At the rev-vdW-DF2 level, star-C4 adsorbed on Ir(111) (star-C4: three bare carbon atoms around a fourth) shows a shortest bond from adsorbate C to surface Ir of 2.04 Å and a C-C bond length within the adsorbate of 1.53 Å.